Calculated properties

NaTl2InBr4 [P2/m] by HSE06 → calculated bandgap 2.1 eV
Sc2RuPd [P4/mmm] by r²SCAN (remark: doubtful) → DOS within ~0.2 eV of E_F 0.275 states/eV per atom
ordered CaGa1.5Al0.5 [Cm] by PET-OMAD-S (machine-learned potential) → lowest optical phonon frequency at Γ (imaginary shown as negative) 90.64 cm⁻¹
ordered Sc0.75In0.25N [P4/mmm], uniaxial strain ∥ [001]: +1.5%, transverse dimensions constant by LDA → calculated E_g (direct) 0.275 eV